## bare C54-phase TiSi2(001), surface Ti atom (bonded to H and 8 Si; level with the adsorbate-free surface's top heavy atom) beside intact adsorbed SiH2Cl2, coverage 0.64 per nm²
PBEsol ΔSCF on r2SCAN+rVV10 geometries results
remark: its lab check passed, but had no case like this; the thin slab distorts; the surface is metastable, as it has a lower form; at best metastable, as a reacted form is lower
Ti 2p3/2 relative binding energy (substrate line set to zero): 0.51 eV

## substrate-free 1L h-BN with one adsorbed K atom
HSE06 hybrid DFT results
remark: the electrons may not be bound; the conduction band edge is a weakly bound state; such values missed their lab check
(0/1+) level's depth below the conduction band minimum: 2.44 eV

## Hacac* → acac* + H* on the Ir(211) surface, Hacac: acetylacetone (enol), acac: acetylacetonate
rev-vdW-DF2 results
remark: not checked against measurements
reaction energy relative to isolated adsorbed species, without coadsorbate interactions: -0.59 eV

## pristine (001) facet of monoclinic-phase HfO2, ordered monolayer of the thiol C18H38S (R-SH → RS* + H*, R = octadecyl, H* on a surface anion)
optB88-vdW on rev-vdW-DF2 geometries results
remark: not checked against measurements; a small difference, which magnifies errors; at one density or more, includes a rearrangement of the surface
incremental reaction energy per added molecule (2.53 → 3.79 nm⁻², negative if exothermic): -3.7 eV

## amorphous-phase Ga2O3, Ga atom (bonded to 4 O; 3.82 Å from the defect) at interstitial H (charge -1; as a hydroxyl; nearest metals Ga at 2.5 Å, Ga at 2.5 Å, Ga at 2.8 Å, Ga at 3.0 Å and Ga at 3.0 Å)
r2SCAN meta-GGA results
remark: such values missed their lab check; a learned potential made the glass; metals trap two of the electrons, and in HSE06 such forms are almost never as stable as charge +1; includes a lasting rearrangement of the glass
⁷¹Ga quadrupole coupling constant (C_Q): 9.5 MHz
EFG tensor asymmetry: 0.88

## reaction Ru(C6H6)(chd)* → Ru(chd)* + C6H6* on Al-terminated RuAl(100), chd: 1,3-cyclohexadiene
r2SCAN+rVV10//rev-vdW-DF2 results
remark: this method puts whole depositions too far uphill
reaction energy relative to isolated adsorbed species, without coadsorbate interactions: -2.21 eV

## Ti(C5H5)Cl3(ad) + AlH2(ad) → Ti(C5H5)Cl2(ad) + AlH2Cl(ad) on γ-TiAl(110) (Al-terminated)
harmonic transition-state theory on optB88-vdW//rev-vdW-DF2 results
remark: the same calculation in rev-vdW-DF2 missed its lab check on barriers
log10 k_fwd (s⁻¹ per site, unit coverages) at 200 °C: 9.3
log10 k_fwd (s⁻¹ per site, unit coverages) at 300 °C: 9.8
log10 k_fwd (s⁻¹ per site, unit coverages) at 400 °C: 10.2

## silicon–osmium neutral-atom pair in isolation, lowest electronic state found, relative to the separate atoms
scalar-relativistic LDA results
remark: not checked against measurements; lacks spin-orbit coupling, which matters here
E_int at R = 0.9 Å: 182.1 eV
E_int at R = 1 Å: 111.7 eV
E_int at R = 1.1 Å: 68.33 eV
E_int at R = 1.2 Å: 41.47 eV
E_int at R = 1.3 Å: 24.73 eV
E_int at R = 1.4 Å: 13.59 eV

## amorphous oxide with a metal composition of In:Ga:Zn = 4:2:3, In atom (bonded to 6 O at 2.11 to 2.41 Å), defect-free, quenched sample 6
LAK on r2SCAN geometries results
remark: such values missed their lab check, which had only other elements; a learned potential made the glass
C_Q (e²qQ/h) of ¹¹⁵In: 215 MHz

## clean InN(11-20) surface, reaction Ga (adatom) + In (top layer) → Ga (top layer) + In (adatom) (an adatom's exchange into the top layer), 1.40 nm² cell
RPBE//r2SCAN+rVV10 results
remark: not checked against measurements
energy of the products relative to the reactants: -1.10 eV
E_rxn to the product, at the best site located: -1.14 eV

## H-terminated Si(110) (one H per surface Si atom), etch step (*Si)(*SiH)2SiF + HF(g) + HF(g) → (*SiH)2SiF2 + *SiH + HF(g) (HF breaking the Si-Si back bond, with a second HF as the proton's relay), 1.25 nm² cell
r2SCAN+rVV10 results
remark: not checked against measurements
E_coads (both molecules before reaction, negative when bound): -0.74 eV
ΔE_rxn with reactants and products at infinite separation: -1.01 eV
energy of reaction from infinitely separated reactants to surface-bound products prior to desorption: -1.26 eV
desorption energy of the gas-phase product: 0.26 eV

## gas-phase dissociative electron attachment e⁻ + mmp → CH3OCH2C(CH3)2 + O⁻, parent molecule: 1-methoxy-2-methyl-2-propoxyl radical
CCSD(T)//ωB97X-D3(BJ) results
remark: not checked against measurements
thermodynamic threshold energy at 0 K: 2.55 eV